First-principles data

Compound & Space group & expt. & Method & a-axis length [Å] & Cell length b [Å] & Unit-cell edge length c [Å] & Mass density [g/cc] & Mean nearest-neighbour distance [Å] & S–neighbour distance averaged over the 4 closest atoms [Å] \\
\hline
rhombohedral BeS & #166 & BeS (cubic, F-43m): density 2.36 g/cm³ (298 K) & HSE06+D3 & 5.962 & 3.443 & 6.406 & 2.182 & 2.076 & 2.102 \\